| Formula | Symmetry | Functional | Formation energy per atom [eV atom⁻¹] |
|---|---|---|---|
| BiPtS<sub>3</sub> | P3, trigonal | r2SCAN+rVV10 | -0.40 |